Relaxed structures from a DFT study of cleavage through a sheet of Sn on Fe sites in the (100) plane of Fe (Im-3m); 3.22 Sn per nm² or 1 per 4 primitive cells of the plane, neutral cell, cut between atomic planes 1.39 Å apart

They can include metastable forms, forms that only their symmetry keeps from distorting, and reference structures, such as a clean host or a free molecule. Many lattices were held, and may come from another functional. Learned potentials proposed many of the starting structures, and made any amorphous part.

A slab (39 Fe and 1 Sn atoms, net moment 88.1 μB), relaxed in PBEsol with the first 8 atoms held:
40
Lattice="5.5761 0 0 0 5.5761 0 0 0 25" pbc="T T F"
Fe 1.393 1.395 11.826
Fe 4.181 1.395 11.826
Fe 1.393 4.183 11.826
Fe 4.181 4.183 11.826
Fe 2.787 0.001 13.22
Fe 5.575 0.001 13.22
Fe 2.787 2.789 13.22
Fe 5.575 2.789 13.22
Fe 1.392 1.394 6.256
Fe 4.182 1.394 6.256
Fe 1.392 4.183 6.256
Fe 4.182 4.183 6.256
Fe 2.787 0.001 7.624
Fe 5.575 0.001 7.627
Fe 2.787 2.789 7.625
Fe 5.575 2.789 7.624
Fe 1.394 1.396 9.046
Fe 4.18 1.396 9.046
Fe 1.394 4.182 9.046
Fe 4.18 4.182 9.046
Fe 2.787 0.001 10.438
Fe 5.575 0.001 10.44
Fe 2.787 2.789 10.437
Fe 5.575 2.789 10.438
Fe 1.397 1.398 14.609
Fe 4.177 1.398 14.609
Fe 1.397 4.179 14.609
Fe 4.177 4.179 14.609
Fe 2.787 0.001 15.999
Fe 5.575 0.001 16
Fe 2.787 2.789 16.008
Fe 5.575 2.789 15.999
Fe 1.398 1.4 17.42
Fe 4.176 1.4 17.42
Fe 1.398 4.178 17.42
Fe 4.176 4.178 17.42
Fe 5.575 0.001 18.728
Fe 2.787 0.001 18.78
Fe 5.575 2.789 18.78
Sn 2.787 2.789 19.287

A periodic cell of the crystal with a sheet of the guest (Fe39Sn, net moment 81 μB), relaxed in PBEsol with its height free:
{"group": "P4/mmm", "cell": {"a": 5.576, "c": 14.155}, "sites": [["Fe", "1d", 0.5, 0.5, 0.5], ["Fe", "2e", 0, 0.5, 0.5], ["Fe", "2g", 0, 0, 0.0988], ["Fe", "2g", 0, 0, 0.2974], ["Fe", "2h", 0.5, 0.5, 0.0988], ["Fe", "2h", 0.5, 0.5, 0.294], ["Fe", "4i", 0, 0.5, 0.0985], ["Fe", "4i", 0, 0.5, 0.2957], ["Fe", "4j", 0.2502, 0.2502, 0], ["Fe", "8r", 0.2492, 0.2492, 0.1966], ["Fe", "8r", 0.2588, 0.2588, 0.3935], ["Sn", "1b", 0, 0, 0.5]]}
